PdInGa₄ in I4/mcm, tetragonal by DFT-r2SCAN -> field gradient Vzz (Pd) 1.81 ×10²¹ V/m², field gradient's asymmetry (Pd) 0.00, quadrupole coupling size (Pd) 29.0 MHz, highest NQR line (Pd) 8.69 MHz, field gradient Vzz (In) -14.7 ×10²¹ V/m², field gradient's asymmetry (In) 0.00
Cs₄Ca₃H₁₀ in I4/mmm, tetragonal by DFT-HSE06 -> computed band gap 4.10 eV
Sc₃Ag₂Sn₄ in C2/m, monoclinic by DFT-r2SCAN -> formation energy -0.41 eV/atom
BaCa5As4 in C2/m by DFT-HSE06 -> computed least direct gap 1.36 eV, computed band gap with spin-orbit coupling 1.29 eV
ZnBi in P6₃/mmc, hexagonal by r2SCAN+rVV10 -> unscreened plasma energy of free electrons 8.41 eV, least unscreened plasma energy over polarisations 7.57 eV, lowest plasmon 12.68 eV, plasmonic quality −ε1/ε2 at 633 nm 0.71, sunlight absorbed by an opaque piece 23 %, daylight through a 10 nm film 17 %
La₂Cu₂O₂SeS in P4mm, tetragonal by DFT-HSE06 -> computed least direct gap 2.79 eV, computed band gap with spin-orbit coupling 2.76 eV
As₂O₂Cl₆ in P2₁/c, monoclinic by r2SCAN+rVV10 -> electron effective mass 1.20 m_e
ordered Rb₀.₅Na₀.₅LaBr₄ in P2/m, monoclinic by r2SCAN+rVV10 -> distance to the next valence band 0.00 eV
Ba4LaNb3O12 in Fmm2 by DFT-r2SCAN -> states at the Fermi level 0.15 per eV per atom
C₄H₅BrN₂S in Pca2₁, orthorhombic by r2SCAN+rVV10 -> density 1.94 g/cm³
Ba₂MgAg₄Ga₃ in P-4m2, tetragonal by DFT-r2SCAN -> resistivity times mean free path along worst axis 24.5 ×10⁻¹⁶ Ω m²
CuBrCl in Cm by r2SCAN+rVV10 -> electron mass within layers 5.7 m_e, electron density of states mass 10 m_e, effective density of conduction states at 300 K 8e+20 per cm³, distance to the next conduction band of its spin 0.00 eV, hole mass 2.6 m_e, hole mass within layers 3.0 m_e
Sr₂MgNiIn₆ in P-3m1, trigonal by DFT-r2SCAN -> elastic constant (C11) 83.1 GPa, elastic constant (C12) 34.9 GPa, elastic constant (C13) 27.2 GPa, elastic constant (C33) 66.3 GPa, elastic constant (C44) 20.0 GPa, elastic constant (C14) -7.6 GPa
Ca₂Ni₂GaC in Immm, orthorhombic by DFT-r2SCAN (remark: metallic, and in good metals electrons carry most of the heat) -> bulk over shear modulus 2.14, longitudinal sound speed 5.56 km/s, transverse sound speed 2.98 km/s, mean sound speed 3.33 km/s, Debye temperature 380 K, minimum lattice thermal conductivity 0.94 W/(m K)
CsMnSeBr6 in P1 by r2SCAN+U+rVV10 shifted to the HSE06 gap -> refractive index at long wavelengths 2.44, electronic permittivity 5.94, refractive index at 589 nm 2.17, birefringence at long wavelengths 0.492, birefringence at 589 nm 0.846, onset of direct absorption at 1 per μm 1.16 eV
BaP₅ in P2₁/m, monoclinic by r2SCAN+rVV10 -> mean Bader charge (Ba) 1.40 e, mean Bader charge (P) -0.28 e